{"compound": "wurtzite CdS", "system": "+2% [0001] uniaxial strain, lateral dimensions fixed", "method": "r2SCAN", "strain energy [meV per atom]": 2.945, "axial stress under uniaxial loading (tensile positive) [GPa]": 1.842}
{"compound": "Mg₆TiO₈", "space_group": "Fm3̄m, No. 225", "system": "+1.5% [001] uniaxial strain, lateral dimensions fixed", "method": "LDA", "strain energy [meV per atom]": 1.762, "axial stress under uniaxial loading (tensile positive) [GPa]": 3.790}
{"compound": "HgGa₄P₄Se", "space_group": "R3m, No. 160", "system": "+1.5% (0001) biaxial strain, out-of-plane dimension fixed", "method": "PET-MAD-S 1.6 (machine-learned potential)", "strain energy [meV per atom]": 4.979, "mean in-plane stress σ_∥ (positive = tensile) [GPa]": 2.385}
{"compound": "MgCdPd₃Si", "space_group": "R3m, No. 160", "system": "uniaxially strained by -0.8% along [11̄00]", "method": "MACE-MPA-0 (machine-learned potential)", "strain energy [meV per atom]": 0.442, "axial stress under uniaxial loading (tensile positive) [GPa]": -1.074}
{"compound": "ilmenite-type ZnGeO₃", "space_group": "R3̄, No. 148", "system": "(0001) biaxial strain, ε = +2.4%", "method": "rigid-ion Morse (force field)", "strain energy [meV per atom]": 16.32, "mean in-plane stress σ_∥ (positive = tensile) [GPa]": 10.80}
{"compound": "SiO2", "space_group": "C2221", "system": "+1.5% uniaxial strain along [001]", "method": "PET-MAD-S 1.6 (machine-learned potential)", "strain energy [meV per atom]": 0.662, "axial stress under uniaxial loading (tensile positive) [GPa]": 0.841}
{"compound": "zinc-blende BeSe", "system": "(001) biaxial strain, ε = -1.5%", "method": "GFN1-xTB (tight binding)", "strain energy [meV per atom]": 4.145, "mean in-plane stress σ_∥ (positive = tensile) [GPa]": -2.663}
{"compound": "cubic BAs", "system": "(110) biaxial strain, ε = +1%", "method": "PET-OMat-S (machine-learned potential)", "strain energy [meV per atom]": 2.901, "mean in-plane stress σ_∥ (positive = tensile) [GPa]": 3.220}
{"compound": "BeAl₂Te₃Se", "space_group": "P1, No. 1", "system": "+3% [100] uniaxial strain, lateral dimensions fixed", "method": "PBEsol", "strain energy [meV per atom]": 4.507, "axial stress under uniaxial loading (tensile positive) [GPa]": 1.778}
{"compound": "GaAl₅SbAs₅", "space_group": "P3m1, No. 156", "system": "(0001) biaxial strain, ε = -4.5%", "method": "r2SCAN", "strain energy [meV per atom]": 53.92, "mean in-plane stress σ_∥ (positive = tensile) [GPa]": -8.573}
{"compound": "Pb₄Se₂STe", "space_group": "Cm, No. 8", "system": "+2% [001] uniaxial strain, lateral dimensions fixed", "method": "PBEsol", "strain energy [meV per atom]": 2.966, "axial stress under uniaxial loading (tensile positive) [GPa]": 1.617}
{"compound": "beta-BeO", "system": "uniaxially strained by -1% along [110]", "method": "r2SCAN", "strain energy [meV per atom]": 0.805, "axial stress under uniaxial loading (tensile positive) [GPa]": -3.623}